Computed values

At the transition-state theory on r2SCAN+rVV10 level, single Br atom + free-standing monolayer h-BN with a 6-atom, one-ring pore and 6 rim atoms each terminated by one H (remark: not checked against measurements; the atom probably desorbs more easily than it passes; rough, by a factor of ten or more; no tunnelling) shows a log10 of the jump frequency in s⁻¹ from the landing site over the through-membrane barrier at 25 °C of -12.4, a log10 of the pre-exponential factor in s⁻¹ for permeation through the sheet starting where the guest lands, 25 °C of 11.3, a log10 of the jump frequency in s⁻¹ from the landing site over the through-membrane barrier at 400 °C of 0.8 and a log10 of the pre-exponential factor in s⁻¹ for permeation through the sheet starting where the guest lands, 400 °C of 11.3.
At the transition-state theory on rev-vdW-DF2 on r2SCAN+rVV10 geometries level, single F atom on free-standing 1H-MoS$_{2}$ (monolayer), two S vacancies, one per face, at the shortest possible distance (remark: not checked against measurements; bonds of the sheet break open; only between two bound sites, not for getting free; leaving the opening costs more; rough, by a factor of ten or more; no tunnelling) shows a log10 of the jump frequency in s⁻¹ from the landing site over the through-membrane barrier at 25 °C of -27.7 and a log10 of the jump frequency in s⁻¹ from the landing site over the through-membrane barrier at 400 °C of -5.1.
At the transition-state theory on HSE06-D3(BJ) on r2SCAN+rVV10 geometries level, a single N atom on freestanding graphene with one O-substituted nanopore (six-carbon ring removed, all 6 rim C atoms replaced) (remark: not checked against measurements; bonds of the sheet break open; only between two bound sites, not for getting free; leaving the opening costs more; rough, by a factor of ten or more; no tunnelling) shows a log10 of the jump frequency in s⁻¹ from the landing site over the through-membrane barrier at 25 °C of 5.4 and a log10 of the jump frequency in s⁻¹ from the landing site over the through-membrane barrier at 400 °C of 9.7.
According to transition-state theory on HSE06-D3(BJ) on r2SCAN+rVV10 geometries, one Br atom on free-standing graphene with a divacancy rebuilt as three pentagons and three heptagons (remark: not checked against measurements; bonds of the sheet break open; the atom probably desorbs more easily than it passes; rough, by a factor of ten or more; no tunnelling) has a log10 of the jump frequency in s⁻¹ from the landing site over the through-membrane barrier at 25 °C of -137.4 and a log10 of the jump frequency in s⁻¹ from the landing site over the through-membrane barrier at 400 °C of -54.5.
At the transition-state theory on RPBE-D3(0) on r2SCAN+rVV10 geometries level, single Cl atom, free-standing graphene, 21.8° tilt grain boundary of 5- and 7-rings (remark: not checked against measurements; bonds of the sheet break open; a lower site may be missing; the atom probably desorbs more easily than it passes; rough, by a factor of ten or more; no tunnelling) shows a log10 of the jump frequency in s⁻¹ from the landing site over the through-membrane barrier at 25 °C of -128.8 and a log10 of the jump frequency in s⁻¹ from the landing site over the through-membrane barrier at 400 °C of -50.7.